Simulation summary

r²SCAN predicts that orthorhombic lanthanum rhodium oxide has a theoretical density of 7.68 g/cm3, a formation energy with respect to competing phases of -70 meV atom⁻¹ and an E_coh of 5.97 eV atom⁻¹. As measured, it has a density of 7.866 g/cm³ (perovskite, from unit-cell volume).
vdW-DF3-opt2 predicts that thallium lead oxide (Tl2Pb2O3) (R-3m, #166) has a theoretical density of 10.20 g/cm3 and a formation energy with respect to competing phases of 87 meV atom⁻¹.
r²SCAN predicts that strontium gallium telluride (Sr3GaTe4) (R-3m, #166) has a theoretical density of 4.65 g/cm3, a formation energy with respect to competing phases of 34 meV atom⁻¹ and an E_coh of 3.77 eV atom⁻¹.
vdW-DF-cx predicts that molybdenum rhenium silicide (Mo2ReSi) (P42/mmc, #131) has a theoretical density of 11.78 g/cm3, a formation energy with respect to competing phases of 92 meV atom⁻¹ and a DOS at E_F of 0.53 per eV per atom.
r²SCAN+rVV10 predicts that Cs11InNb4Te4S12 (P1, #1) has a theoretical density of 3.92 g/cm3, a formation energy with respect to competing phases of 80 meV atom⁻¹ and an E_coh of 3.98 eV atom⁻¹.
r²SCAN gives calcium hafnium titanium oxide (Ca2HfTiO6) (Pc, #7) a theoretical density of 5.57 g/cm3, a formation energy with respect to competing phases of 13 meV atom⁻¹ and an E_coh of 6.76 eV atom⁻¹.
r²SCAN predicts that nickel tin antimonide (Ni4SnSb12) (Im-3, #204) has a theoretical density of 7.61 g/cm3, a formation energy with respect to competing phases of 74 meV atom⁻¹, an E_coh of 3.13 eV atom⁻¹ and a DOS at E_F of 0.55 per eV per atom.
r²SCAN gives copper magnesium titanium nitride (Cu2Mg7Ti9N18) (C2/m, #12) a theoretical density of 4.65 g/cm3, a formation energy with respect to competing phases of 93 meV atom⁻¹, an E_coh of 5.46 eV atom⁻¹ and a DOS at E_F of 0.09 per eV per atom.
r²SCAN predicts that lithium niobium vanadium oxide (Li3Nb2VO6) (Cmcm, #63) has a theoretical density of 5.40 g/cm3, a formation energy with respect to competing phases of 3 meV atom⁻¹ and an E_coh of 5.85 eV atom⁻¹.
r²SCAN predicts that Sr2CoNbO6 (Fm-3m) has a theoretical density of 6.01 g/cm3, a formation energy with respect to competing phases of -18 meV atom⁻¹ and an E_coh of 5.94 eV atom⁻¹.
r²SCAN gives NaCa13Cm(O2)15 (I4, #79) a theoretical density of 3.80 g/cm3, a formation energy with respect to competing phases of 76 meV atom⁻¹ and an E_coh of 4.66 eV atom⁻¹.
r²SCAN gives intermetallic Ti4Pt15Bi (R-3m, #166) a theoretical density of 17.40 g/cm3, a formation energy with respect to competing phases of 17 meV atom⁻¹, an E_coh of 6.07 eV atom⁻¹ and a DOS at E_F of 0.36 per eV per atom.